## ClF3 on the bare In2O3(111) surface, bixbyite structure, coverage 0.56 per nm², reacted: split into F2Cl (on In and O) and F (on In), 1 Cl-F bond opened
rev-vdW-DF2//r²SCAN+rVV10 results
remark: not checked against measurements; other products may be lower
reactive adsorption energy from the gas (negative if exothermic): -3.54 eV

## Zr(NMe2)4 adsorbed on TiN(111), with a full layer of O in the places of the next N, coverage 0.68 per nm², reacted: split into ZrC6H18N3 (on O) and C2H6N (on Ti), 1 Zr-N bond opened
vdW-DF2 results
remark: not checked against measurements; an idealized termination; other products may be lower
reactive adsorption energy from the gas (negative if exothermic): -3.02 eV

## Cl2 on alpha-cristobalite SiO2(101) bearing 4.9 surface Si-CH3 groups per nm², coverage 0.61 per nm², reacted: split into CH3Cl (with CH3 from the surface, unbound) and Cl (on Si), 1 Cl-Cl bond opened
ωB97M-V//r²SCAN+rVV10 results
remark: not checked against measurements; other products may be lower
reactive adsorption energy from the gas (negative if exothermic): -2.37 eV

## SiH3(NiPr2) on clean Ir(111), coverage 0.98 per nm², reacted: split into SiC6H14N (on Ir) and 3 × H (on Ir), 3 Si-H bonds opened
vdW-DF2 results
remark: the same calculation in r2SCAN+rVV10 missed its lab check; other products may be lower
reactive adsorption energy from the gas (negative if exothermic): -2.39 eV

## SF4 on the bare p(2×2)-reconstructed Ge(100) surface with buckled dimers, coverage 0.78 per nm², reacted: split into SF2 (on Ge) and 2 × F (on Ge), 2 S-F bonds opened
HSE06-D3//r²SCAN+rVV10 results
remark: the same calculation in r2SCAN+rVV10 missed its lab check; other products may be lower
reactive adsorption energy from the gas (negative if exothermic): -2.96 eV

## WCl6 on clean Ru(0001), coverage 0.99 per nm², reacted: split into WCl4 (on Ru) and 2 × Cl (on Ru), 2 W-Cl bonds opened
rev-vdW-DF2 results
remark: the same calculation in r2SCAN+rVV10 missed its lab check; other products may be lower
reactive adsorption energy from the gas (negative if exothermic): -6.52 eV

## acetylacetone (enol) adsorbed on bare Si(100), with buckled dimers (p(2×2)), coverage 0.85 per nm², reacted: split into C5H7O (on Si) and OH (on Si), 1 C-O bond opened
r²SCAN+rVV10 results
remark: this method missed its lab check; other products may be lower
reactive adsorption energy from the gas (negative if exothermic): -3.58 eV

## WOCl4/anatase-TiO2(101), clean surface, coverage 0.86 per nm², reacted: split into WOCl3 (on O and Ti) and Cl (on Ti), 1 W-Cl bond opened
ωB97M-V//r²SCAN+rVV10 results
remark: not checked against measurements; other products may be lower
reactive adsorption energy from the gas (negative if exothermic): -1.86 eV

## SiCl4 adsorbed on bare GaN(10-10), coverage 1.01 per nm², reacted: split into SiCl3 (on Ga and N) and Cl (on Ga), 1 Si-Cl bond opened
rev-vdW-DF2//r²SCAN+rVV10 results
remark: not checked against measurements; other products may be lower
reactive adsorption energy from the gas (negative if exothermic): -2.65 eV

## SiCl2 adsorbed on hydroxylated monoclinic HfO2(-111), with 2.3 terminal OH and 2.3 bridging OH per nm², coverage 0.76 per nm², reacted: split into SiCl (on Hf and O) and Cl (on Hf), 1 Si-Cl bond opened
RPBE-D3//r²SCAN+rVV10 results
remark: not checked against measurements; other products may be lower
reactive adsorption energy from the gas (negative if exothermic): -2.26 eV

## SOCl2 on clean C54-TiSi2(001), coverage 0.64 per nm², reacted: split into S (on Si and Ti), O (on Si and Ti) and 2 × Cl (on Ti), 1 S-O and 2 S-Cl bonds opened
rev-vdW-DF2 results
remark: not checked against measurements; the thin slab distorts; the surface is metastable, as it has a lower form
reactive adsorption energy from the gas (negative if exothermic): -9.48 eV

## WF6 on clean Mo(110), coverage 0.89 per nm², reacted: split into WF5 (on Mo) and F (on Mo), 1 W-F bond opened
rev-vdW-DF2 results
remark: the same calculation in r2SCAN+rVV10 missed its lab check; other products may be lower
reactive adsorption energy from the gas (negative if exothermic): -3.16 eV

## H2S-adsorbed hydroxylated m-ZrO2 (-111) surface, 4.5 bridging OH groups/nm², coverage 0.75 per nm², reacted: split into SH (on Zr) and H (on O), 1 S-H bond opened
r²SCAN+rVV10 results
remark: not checked against measurements; other products may be lower
reactive adsorption energy from the gas (negative if exothermic): -1.19 eV

## SiCl2 adsorbed on bare W(110), coverage 0.88 per nm², reacted: split into SiCl (on W) and Cl (on W), 1 Si-Cl bond opened
vdW-DF2 results
remark: the same calculation in r2SCAN+rVV10 missed its lab check; other products may be lower
reactive adsorption energy from the gas (negative if exothermic): -3.12 eV

## SiH4 adsorbed on bare α-Al2O3(0001), coverage 0.73 per nm², reacted: split into SiH3 (on Al and O) and H (on Al), 1 Si-H bond opened
ωB97M-V//r²SCAN+rVV10 results
remark: not checked against measurements; other products may be lower
reactive adsorption energy from the gas (negative if exothermic): -1.02 eV

## HF on hydroxylated wurtzite-phase ZnO(0001) carrying 5.6 μ-OH groups per nm², coverage 0.92 per nm², reacted: split into F (on Zn) and H (on O), 1 F-H bond opened
HSE06-D3//r²SCAN+rVV10 results
remark: not checked against measurements; the slab has an unscreened polarization field; other products may be lower
reactive adsorption energy from the gas (negative if exothermic): -1.71 eV